Simulation summary

## SiH3(ads) on (Co,Si)-terminated CoSi(100) with CH2CHCH2(ads) already present at 3.4 nm⁻², in-plane cell area 1.17 nm²
optB88-vdW//rev-vdW-DF2 results
remark: the same calculation in rev-vdW-DF2 missed its lab check on clean surfaces; the layer rearranges into a higher form than its reference, and a lower one may exist
formation energy (against SiH4(g) and H2(g)): -0.66 eV
change in adsorption energy from the clean surface (positive if weaker): 0.36 eV

## interstitial H near the interface of amorphous Al2O3 on monolayer MoS2, 0.1 Å into the monolayer MoS2 from interface 2, bonded to 1 O at charge +1, bonded to 1 Al at charge -1, Fermi level at the VBM of monolayer MoS2, against H2 molecules
r2SCAN+rVV10 results
remark: one site in one model; not checked against measurements
formation energy (charge -1): 3.12 eV

## one H sitting in an O vacancy of amorphous In-W oxide having In:W = 14:1, site average, E_F at the conduction-band edge, referenced to ½O2 and ½H2
HISS results
remark: a learned potential made the glass; not checked against measurements; single trapped electrons weren't searched, and may be lower in hybrids; some of its traps are shallow in r2SCAN, and may ionise in a larger cell; at some sites another trap is over 1 eV lower
formation energy (charge -1): 4.94 eV

## V_Mo in the near-interface region of amorphous HfO2 on a MoS2 monolayer, 3.0 Å into the monolayer MoS2 from interface 1, at a site bonded to 6 S, Fermi level at the VBM of monolayer MoS2, against bcc Mo
r2SCAN+rVV10 results
remark: one site in one model; includes a wider rearrangement of the stack; the carrier is trapped on other atoms nearby; not converged with the cell's size; not checked against measurements
formation energy (charge +3): 4.48 eV
formation energy (charge +1): 5.81 eV
formation energy (charge 0): 6.98 eV

## Ir(PF3)4 on the (111) surface of iridium precovered with 5.0 oxygen atoms per nm², in-plane cell area 1.61 nm²
optB88-vdW//rev-vdW-DF2 results
remark: the same calculation in rev-vdW-DF2 missed its lab check on clean surfaces; a pose with a barely broken bond is lower; an adsorbed state may be short-lived
formation energy (against Ir(s), HF(g), PH3(g) and H2(g)): -8.31 eV
change in adsorption energy from the clean surface (positive if weaker): 1.08 eV

## ZrCpCl2 adsorbed on Al-terminated D023-ZrAl3(110)
r2SCAN+rVV10//rev-vdW-DF2 results
remark: the same calculation in rev-vdW-DF2 missed its lab check
formation energy (against Zr(s), CH4(g), HCl(g) and H2(g)): 0.41 eV

## interstitial oxygen in amorphous InGaZnO4 quenched at 270 K/ps, at a site where it rests at charge 0 as a peroxide ion, with O bonded to Ga at 2.05 Å, and O bonded to Zn at 1.98 Å, In at 2.28 Å, In at 2.29 Å, Fermi level at the conduction band minimum, against ½O2
HISS results
remark: a learned potential made the glass; not checked against measurements, and a related check on crystals missed; one site in one model
formation energy (charge -2): -1.76 eV

## Ru(tmm)(CO)2 adsorbed on Al/Ru-terminated RuAl(110), tmm: trimethylenemethane
RPBE//rev-vdW-DF2 results
remark: the same calculation in rev-vdW-DF2 missed its lab check
formation energy (against Ru(s), CH4(g), H2O(g) and H2(g)): 7.81 eV

## atomic H on the (110) facet of NiAl terminated by both Al and Ni, precovered with 5.3 Al(CH3) per square nanometre, in-plane cell area 0.94 nm²
optB88-vdW//rev-vdW-DF2 results
remark: the same calculation in rev-vdW-DF2 missed its lab check on clean surfaces
formation energy (against H2(g)): -0.13 eV
change in adsorption energy from the clean surface (positive if weaker): 0.12 eV

## NH2NH adsorbed on Rh(111) precovered with 1.3 (Cp) per nm², 1.57 nm² cell
rev-vdW-DF2 results
remark: this method missed its lab check on clean surfaces
formation energy (against NH3(g) and H2(g)): 0.67 eV

## interstitial O near the interface of SiO2 on Si0.75Ge0.25(001) strained to Si, 0.9 Å into the Si0.75Ge0.25 from interface 2, bonded to 2 Si at charge 0, Fermi level at the VBM of Si0.75Ge0.25, against O2 molecules
r2SCAN meta-GGA results
remark: one site in one model; the defect moves or rebonds away from this site; not checked against measurements
formation energy (charge 0): -3.88 eV

## Ta(CO)2 adsorbed on N-terminated ε-TaN(10-11)
optB88-vdW//rev-vdW-DF2 results
remark: the same calculation in rev-vdW-DF2 missed its lab check
formation energy (against Ta(s), CH4(g), H2O(g) and H2(g)): 1.09 eV